Calculated properties

1. YScSe3 (No. 146): r2SCAN+rVV10 (remark: without LO-TO splitting) highest Γ-point phonon frequency 281 cm⁻¹
2. CsVCl3 (No. 194): r2SCAN+U+rVV10 (remark: without LO-TO splitting) highest Γ-point phonon frequency 311 cm⁻¹